Calculated properties

| Formula | Space group | Case | Theory | N(E) within ~0.4 eV of E_F [states/eV per atom] |
|---|---|---|---|---|
| ordered PtS₀.₅SeTe₀.₅ | No. 156 | neutral Pt vacancy (next to 6 Se), 24-atom simulation cell | r2SCAN+D3(BJ) | 0.302 |